Simulation summary

r²SCAN+rVV10 gives rock-salt TiN a DOS(E$_{F}$) of 0.411 states/eV per atom and an average v$_{F}$ of 7.346 10⁵ m/s. rev-vdW-DF2 gives GeTe (P63/mmc) a DOS(E$_{F}$) of 0.137 states/eV per atom and a relative energy (rocksalt phase = 0) of 56.16 meV per atom. r²SCAN predicts that WC-type VN (P$\bar{6}$m2, no. 187) has a DOS(E$_{F}$) of 0.103 states/eV per atom. r²SCAN gives tetragonal PtNi$_{3}$Al$_{4}$ (P4/mmm, no. 123) (+1.6% biaxial strain in the (001) plane) a DOS(E$_{F}$) of 0.399 states/eV per atom.